CsRb3Se2 [P-4m2] was studied in SevenNet-0 (machine-learned potential), where its mean atomic volume equals 46.6 Å³/atom.
Sr3CaO4 [Pm-3m] (uniaxially strained by +0.5% along [001]) was studied in HSE06, where its mean atomic volume equals 16.5 Å³/atom.